Within DFT-PBEsol, the (11-20) surface of Hf2CH (R-3m) (9.8 Å film) is found to have a geometric slab thickness excluding atomic radii of 8.167 Å and a shortest interatomic distance d_min of 2.110 Å.

A (100) slab of K2PtH4 (I4/mmm, no. 139) (14.2 Å thick film) was studied in DFT-PBEsol, where its geometric slab thickness excluding atomic radii equals 13.54 Å and its shortest interatomic distance d_min equals 1.636 Å.

Within DFT-PBEsol, a (100) slab of tetragonal HfO2 (8.9 Å thick film) is found to have a geometric slab thickness excluding atomic radii of 7.280 Å.

Within DFT-PBEsol, a (110) slab of Ba2PtH6 (Cmce, no. 64) (5.4 Å thick film) is found to have a geometric slab thickness excluding atomic radii of 4.548 Å and a shortest interatomic distance d_min of 1.653 Å.

A (11-20) slab of LaNiSnH2 (P63/mmc, no. 194) (6.7 Å thick film) was studied in DFT-PBE, where its geometric slab thickness excluding atomic radii equals 4.833 Å and its shortest interatomic distance d_min equals 1.594 Å.

Within DFT-PBE, a (11-20) slab of CaGaGeH (P3m1, no. 156) (4.2 Å thick film) is found to have a geometric slab thickness excluding atomic radii of 4.263 Å and a shortest interatomic distance d_min of 1.712 Å.

Within DFT-r2SCAN, a (100) slab of alpha-KHF2 (I4/mcm, no. 140) (5.6 Å thick film) is found to have a geometric slab thickness excluding atomic radii of 4.277 Å and a shortest interatomic distance d_min of 1.056 Å.

A (110) slab of B1 LiH (9.9 Å thick film) was studied in DFT-PBEsol (remark: doubtful), where its geometric slab thickness excluding atomic radii equals 8.457 Å and its shortest interatomic distance d_min equals 1.897 Å.

A (100) slab of RuPdGeSi (P21, no. 4) (4.8 Å thick film) was studied in DFT-r2SCAN, where its geometric slab thickness excluding atomic radii equals 3.374 Å.

Within DFT-PBEsol, a (010) slab of ordered Si2.5Ge1.5C (Cm, no. 8) (5.3 Å thick film) (remark: doubtful: the cell's symmetry or starting geometry may have kept it from a lower structure) is found to have a geometric slab thickness excluding atomic radii of 4.749 Å.

A (11-20) slab of ordered Rb0.5K0.5H (R-3m, no. 166) (8.3 Å thick film) was studied in DFT-PBE, where its geometric slab thickness excluding atomic radii equals 6.314 Å and its shortest interatomic distance d_min equals 2.678 Å.

Within DFT-PBEsol, a (110) slab of NaCl-type RbH (6.3 Å thick film) is found to have a geometric slab thickness excluding atomic radii of 4.036 Å and a shortest interatomic distance d_min of 2.871 Å.

Within DFT-PBEsol, a (100) slab of ordered In0.5Ga0.5S (Pmn21, no. 31) (5.7 Å thick film) is found to have a geometric slab thickness excluding atomic radii of 4.356 Å.

Within DFT-r2SCAN, a (0001) slab of Li3Ga2 (R-3m, no. 166) (18.4 Å thick film) is found to have a geometric slab thickness excluding atomic radii of 17.04 Å.